First-principles data

DyCoGa5 in P4/mmm / DFT (r2SCAN) / volume per atom: 16.8 Å³ per atom